1. CaMg4Sn2 in P42/mnm, (201) surface: DFT-r2SCAN electron work function 3.68 eV
2. Hf3Cu4Si4 in Immm, (121) surface: DFT-r2SCAN electron work function 4.38 eV